* rhombohedral HgY4Te3 (space group R-3m): r2SCAN+rVV10 density 6.79 g/cm³, energy above competing phases 41 meV/atom, cohesive energy 4.51 eV/atom, states at Fermi level 0.52 per eV per atom
* Ag2MgSnS4 (space group P-42m): strained cells' levels (r2SCAN, without spin-orbit coupling) electrons' deformation potential 3.2 eV
* hexagonal Hf4InN3 (space group P-6m2), spin-orbit: if heavy: Ziman's formula (on r2SCAN's electron-phonon coupling, with PBEsol's spin-orbit correction) rise of the phonon-limited resistivity with temperature at 300 K in r2SCAN, with any correction for spin-orbit coupling 0.430 % per K
* trigonal NdK3Sb2O6 (space group P-3m1): r2SCAN formation energy -2.13 eV per atom